First-principles data

A Zn atom (bonded to 3 O and 1 H; to 3 O without the defect; 1.72 Å from the defect) at interstitial H (charge -1; as H on metal; nearest metals Zn at 1.7 Å, Zn at 1.7 Å, Ga at 3.3 Å, Zn at 3.5 Å and In at 3.7 Å) in a-InGaZnO4 at a low density of 5.53 g/cm³ was studied in r2SCAN meta-GGA (remark: not checked against measurements; a learned potential made the glass; usually not the lowest form at this charge; without the cell's charged background, about 0.2 eV higher per unit of positive charge; with the core hole its sign may differ), where its initial-state chemical shift of the Zn 1s binding energy from its mean in the defect-free film equals -0.25 eV and its initial-state ΔBE(Zn 1s) vs. the same atom without the defect equals -0.33 eV.

Within r2SCAN meta-GGA, a Zn atom (bonded to 4 O; 3.52 Å from the defect) at interstitial H (charge -1; as a hydroxyl; nearest metals Zn at 2.4 Å, Ga at 2.4 Å, Zn at 2.6 Å, Ga at 2.9 Å and Zn at 3.2 Å) in amorphous InGaZnO_x (In/Ga/Zn molar ratio 1/3/6) (remark: not checked against measurements; a learned potential made the glass; it may ionize in a larger cell; metals trap two of the electrons, and in HSE06 such forms are almost never as stable as charge +1; without the cell's charged background, about 0.2 eV higher per unit of positive charge; with the core hole its sign may differ) is found to have an initial-state chemical shift of the Zn 1s binding energy from its mean in the defect-free film of -0.07 eV and an initial-state ΔBE(Zn 1s) vs. the same atom without the defect of -0.01 eV.